Task: estimate the HSE result for a defect pair of vanadium at the silicon position and gallium at the silicon position in 4H-SiC (P6_3mc) (4H polytype, charge -1, spin 1/2, on the hexagonal site of Si and the quasi-cubic site of Si, about Cs symmetry, nucleus: V with 4 C at 1.92 to 1.98 Å, part of the defect and with the most spin) (remark: transition-metal guests' couplings missed their lab check; the orbital term is left out, and may be large).
Answer: isotropic ⁵¹V hyperfine coupling a -64.4 MHz and axial ⁵¹V hyperfine coupling b (A∥ = a + 2b) -93.8 MHz

Q: What does r2SCAN on HSE06 geometries give for vanadium at the silicon position in sinoite (Si2N2O) (charge -1, spin 1, about C1 symmetry, nucleus: V with 1 O at 1.81 Å and 3 N at 1.92 to 1.95 Å, part of the defect and with the most spin) (remark: transition-metal guests' couplings missed their lab check; the orbital term is left out, and may be large)?
A: The isotropic ⁵¹V hyperfine coupling a is -61.0 MHz and the axial ⁵¹V hyperfine coupling b (A∥ = a + 2b) is -26.7 MHz.